Calculated properties

## NiCo2Se4(010) [C2/m], 8.9 Å thick film
DFT-LDA results
work function: 5.22 eV

## Sc5RhGa4 [P4/mmm], (101) surface, 12.9 Å film
DFT (PBEsol) results
work function: 3.53 eV

## WMoSi2(110) [P4mm], 13.4 Å thick film
HSE06 hybrid DFT results
work function: 4.53 eV

## BaGa4(100) [I4/mmm], 11.3 Å thick film
HSE06 hybrid DFT results
work function: 3.51 eV

## ZrNi2Cu(100) [I4/mmm], 3.8 Å thick film
r2SCAN meta-GGA results
work function: 3.85 eV

## L12 NbRh3(311), 4.6 Å thick film
DFT-LDA results
work function: 4.46 eV

## Heusler ScPd2Sn(110) [Fm-3m], 11.5 Å thick film
DFT (PBEsol) results
work function: 4.02 eV

## ZrTa4C5(001) [I4/mmm], 11.2 Å thick film
optPBE-vdW results
work function: 3.77 eV
experiment: Ta0.8Zr0.2C (alloy): work function = 4.01 eV (polycrystal, 1800 K, effective work function for A = 120 A/cm2/K2, vacuum hot-pressed, thermionic emission)

## Be2Hf [P6/mmm], (11-20) surface, 3.8 Å film
r2SCAN meta-GGA results
work function: 4.24 eV

## HfZr2Zn3(110) [P4/mmm], 7.0 Å thick film
SOGGA results
work function: 4.16 eV

## MnFe3Co2(100) [Cmmm], 7.9 Å thick film
r2SCAN meta-GGA results
work function: 4.61 eV

## V2Ru2Ga(110) [Cmcm], 8.9 Å thick film
HSE06 hybrid DFT results
work function: 3.72 eV

## SrIr2In2(100) [P4/nmm], 9.0 Å thick film
TASK results
work function: 3.57 eV

## Zr2TiSi2(100) [P4/mbm], 3.4 Å thick film
r2SCAN meta-GGA results
work function: 3.61 eV

## CoAuSn4(101) [P4/mmm], 7.4 Å thick film
DFT (PBEsol) results
work function: 4.25 eV

## TaPt8(110) [I4/mmm], 11.8 Å thick film
BEEF-vdW results
work function: 5.53 eV